Simulation summary

Q: What does DFT-PBEsol give for SrHfO₃ with the perovskite structure ((111)-oriented film under -2% biaxial strain, space group P21/c, pseudocubic axes with a ≤ b ≤ c, single domain, 0 K, constant strain) (remark: not checked against measurements)?
A: The minimum principal static relative permittivity is 24.1, the middle eigenvalue of the static dielectric tensor is 24.9 and the largest eigenvalue of the static dielectric tensor is 29.8.